| Crystal | Symmetry | Case | Functional | Remark | Result |
|---|---|---|---|---|---|
| Mg3PdZn2 | P4/mmm | - | PET-MAD-S 1.6 (machine-learned potential) | - | formation energy -0.32 eV per atom |
| Sr2PdPtPb6 | Amm2 | - | PBEsol | without LO-TO splitting | highest zone-center phonon frequency 168 cm⁻¹ |
| Al2CO | R-3m | - | mBJ | - | theoretical band gap 1.71 eV |
| AlBN2 | P-4m2 | biaxial ε∥ = +0.75%, (110) plane | LDA | - | theoretical band gap 3.00 eV |
| Au2PtZn4 | R-3m | - | LDA | - | theoretical band gap 0.00 eV |
| SrCa2Te3 | P-3m1 | - | r2SCAN | - | theoretical band gap 2.01 eV |
| In3GaAs3Bi | R3m | - | HSE06 | - | theoretical band gap 0.00 eV |
| Fe2Ni3Cu | P4/mmm | - | SevenNet-l3i5 (machine-learned potential) | - | volume 11.5 Å³ per atom |
| Mg3Zn2O5 | C2/m | +0.75% biaxial strain in the (010) plane | r2SCAN | - | lowest optical phonon at the zone centre (negative if imaginary) 136.4 cm⁻¹ |
| Ti3PtN | Pm-3m | - | HSE06 | without LO-TO splitting | highest zone-center phonon frequency 689 cm⁻¹ |
| Ca4N2HI | R-3m | - | r2SCAN | - | static dielectric constant 15.1 |
| TiZrMoIr | F-43m | - | PET-OMat-S (machine-learned potential) | - | shear modulus (Hill average) 74.61 GPa; Young's modulus (Hill average) 198.0 GPa; elastic constant C11 318.6 GPa; elastic constant C12 126.5 GPa; elastic constant C44 62.94 GPa; Poisson's ratio (Hill average) 0.327 |
| RbKSb2S4 | C2 | - | r²SCAN+SOC | - | mean electron effective mass 0.64 electron masses |
| IrMnTe4 | P2/m | - | HSE06 | doubtful: it includes the strain energy of another functional's geometry | formation energy -0.34 eV per atom |
| RbNaNb2O6 | Pm | - | SG4 | doubtful: the cell's symmetry or starting geometry may have kept it from a lower structure | hole mass (harmonic mean over directions) 1.544 m_e |
| BaLa2Se3 | P-3m1 | +3.6% shear strain between [11-20] and [0001] | PBEsol | without LO-TO splitting | highest zone-center phonon frequency 194 cm⁻¹ |